| crystal | case | functional | remark | shortest projectile–atom distance in the 26 fs snapshot [Å] | shortest projectile–atom distance in the 30.4 fs snapshot [Å] | shortest projectile–atom distance in the 33.3 fs snapshot [Å] | shortest projectile–atom distance in the 44.7 fs snapshot [Å] | shortest projectile–atom distance in the 62.7 fs snapshot [Å] | shortest projectile–atom distance in the 84.8 fs snapshot [Å] |
|---|---|---|---|---|---|---|---|---|---|
| bare W(110) | one impact of a neutral 50 eV Ar atom, incident at 55° from the normal, on a line that passes 1.28 Å from W at the top and 1.59 Å from W at the top, slab at 0 K, depths below the host's highest atom, negative above it | r2SCAN molecular dynamics | one trajectory, not a mean | 2.19 | 1.76 | 1.63 | 2.07 | 2.50 | 3.56 |